{"compound": "Sc2HfPt3Ge3", "space_group": "No. 38", "method": "r²SCAN", "reflectance dip wavelength [nm]": 410, "reflectivity at the dip wavelength [%]": 41}
{"compound": "SrPtSi2", "space_group": "R-3m", "method": "r²SCAN", "reflectance dip wavelength [nm]": 400, "reflectivity at the dip wavelength [%]": 28}
{"compound": "Ta2Ni2Rh", "space_group": "No. 127", "method": "r²SCAN", "reflectance dip wavelength [nm]": 520, "reflectivity at the dip wavelength [%]": 47}
{"compound": "NbV5Rh2", "space_group": "No. 115", "method": "r²SCAN", "reflectance dip wavelength [nm]": 400, "reflectivity at the dip wavelength [%]": 55}